In3P2As (space group I-4m2) (-1.6% biaxial strain in the (100) plane) was studied in GFN1-xTB (tight binding), where its energy relative to the unstrained cell equals 4.170 meV/atom and its mean in-plane stress, positive in tension equals -1.551 GPa.
Within DFT-PBEsol, InN5Sc2Y2 (space group P1, triclinic) (P1-ordered, unlike-pair fraction 63%) is found to have a volume of 12.7 Å³/atom.